DFT results

## cubic Mg2Ge3O8 in P4332
G0W0 from r2SCAN (with r2SCAN's spin-orbit coupling added) results
calculated minimum direct band gap (G0W0+SOC): 6.41 eV
calculated minimum direct gap minus fundamental gap from G0W0 with spin-orbit coupling: 0.03 eV

## cubic Zn2Si3O8 in P4332
G0W0 from r2SCAN (with r2SCAN's spin-orbit coupling added) results
calculated minimum direct band gap (G0W0+SOC): 7.38 eV
calculated minimum direct gap minus fundamental gap from G0W0 with spin-orbit coupling: 0.10 eV